DFT results

compound	space group	system	functional	result
Ni4AlAs3	P-3m1	P-3m1 order with 25% unlike pairs	SevenNet-0 (machine-learned potential)	volume 14.3 Å³ per atom
Ge2Se2SnTe	No. 44	-	PET-MAD-S 1.6 (machine-learned potential)	formation energy -0.18 eV per atom
MoSe4Sn	-	freestanding sheet	LDA	density of states within about 0.2 eV of the Fermi level 0.566 states/eV per atom
Zr3Ag	Pm-3m	-	PBEsol	density of states within about 0.2 eV of the Fermi level 1.301 states/eV per atom; mean Fermi velocity 2.852 10⁵ m/s